amorphous multicomponent oxide with In, Ga and Zn cations in a mole ratio of 3:1:2, O atom (bonded to 1 In and 3 Zn; 3.51 Å from the defect) at interstitial H (charge +1; as a hydroxyl; nearest metals Zn at 2.4 Å, In at 2.5 Å, Zn at 2.7 Å, In at 2.8 Å and Ga at 2.8 Å) | LAK on r2SCAN geometries (remark: such values missed their lab check; a learned potential made the glass) | ¹⁷O quadrupolar coupling constant C_Q 2.50 MHz
Co(Me-amd)2 adsorbed on Co/Si-terminated CoSi2(110), Me-amd: N,N'-dimethylacetamidinate | rev-vdW-DF2 (remark: this method missed its lab check on binding energies) | Gibbs adsorption energy within the harmonic approximation at 200 °C and 10 Pa -1.46 eV | Gibbs adsorption energy within the harmonic approximation at 300 °C and 10 Pa -1.04 eV | Gibbs adsorption energy within the harmonic approximation at 400 °C and 10 Pa -0.62 eV
reaction Al(dmap)Cl2* → AlCl2* + dmap* on Al/Cu-terminated θ-CuAl2(101), dmap: 1-dimethylamino-2-propoxide | harmonic transition-state theory on RPBE//rev-vdW-DF2 | log10 of the forward rate coefficient in s⁻¹ at 200 °C 0.2 | log10 of the forward rate coefficient in s⁻¹ at 300 °C 2.6 | log10 of the forward rate coefficient in s⁻¹ at 400 °C 4.3 | log10 of the reverse reaction rate per site in s⁻¹ at unit coverages and 300 °C 7.3 | base-10 logarithm of the reactive sticking coefficient at 300 °C -13.4
KTaO3 perovskite, (110) film at -2% biaxial strain, space group Cmmm, pseudocubic axes a ≤ b | PBEsol on r2SCAN+rVV10 geometries (remark: not checked against measurements) | a-axis Born effective charge averaged over the K atoms 1.15 e | mean potassium dynamical effective charge along the b axis 1.15 e | mean potassium Born dynamical charge along c 1.16 e | a-axis Born effective charge averaged over the Ta atoms 8.69 e | mean tantalum dynamical effective charge along the b axis 8.69 e | mean tantalum Born dynamical charge along c 8.82 e